wurtzite GaN with Lu on 33.3% of the cation sites, (0001) film at 0% biaxial strain, one quasi-random Ga32Lu16N48 cell, uniform polarization reversal through the layered hexagonal structure
functional: r²SCAN+rVV10
mean travel of the anions relative to the cations: 1.184 Å
effective charge of an anion over its travel: -3.02 e

ZnInGaO4 (R3m), vacancy on O's site, ordered model, (3 Ga + 1 Zn)-coordinated O site, charge +2, no free-carrier scattering, 1e20 defects/cm³, 300 K, relaxation-time approximation
functional: HSE06 (partly with r²SCAN force constants) + T-matrix and Boltzmann transport
remark: the same calculation in r2SCAN missed its lab check on dopants that give free carriers; the defect's scattering is probably a little low; the change in the bonds probably reaches beyond the atoms calculated; the real, disordered material conducts heat much less well; a lower structure may have been missed; this charge state may not be the stable one
phonon mean free path (below which 50% of the heat is carried): 200 nm